(100)-oriented TiNi5Cu2 surface (I4/mmm), 9.0 Å film by PBEsol -> work function Φ 4.7 eV
YPtPdIn (F-43m), (110) surface, 11.8 Å film by PBEsol -> work function Φ 3.7 eV